Calculated properties

Compound; Theory; Remark; Entropy change of the reaction at 298 K and 1 bar [J/(mol K)]; ΔZPE_rxn [kJ mol⁻¹]
vapor-phase ligand metathesis of MoF5 with TiCl4 giving MoClF4 and TiCl3F; ωB97X-D3(BJ); -; 5.4; 1.3
the gas-phase protolysis Si(CH3)3(N(CH3)2) + PH3 → CH3N(CH3)Si(CH3)2PH2 + CH4; ωB97X-D3(BJ); -; -14.2; 5.9
insertion channel of the gas-phase GeH2 + TiCl4 reaction leading to Ti(GeH2Cl)Cl3; ωB97X-D3(BJ); the bond is only partly broken in the product; -141.4; 12.9
isolated-molecule (gas-phase) reaction Al(CH3CH(CH3)O)(CH3)2 + CH3SH → Al(CH3S)(CH3)2 + CH3CH(CH3)OH; ωB97X-D3(BJ); -; 1.8; 7.2